Computed values

When the recoil ejection of O from the surface of initially clean W(110) with 1.2 O atoms added per nm² (kick along the outward normal to the O atom, which has 3 O-W bonds to the surface and is outermost, 0.85 nm² cell at 0 K, one trajectory after a recoil of 7.635 eV) is calculated with r2SCAN molecular dynamics, the backward pull on the O atom 5.82 fs into the trajectory is 5.02 eV/Å, the backward pull on the O atom 12.95 fs into the trajectory is 4.94 eV/Å, the backward pull on the O atom 23.22 fs into the trajectory is 1.88 eV/Å, the backward pull on the O atom 34.91 fs into the trajectory is 1.03 eV/Å and the backward pull on the O atom 52.47 fs into the trajectory is 0.42 eV/Å.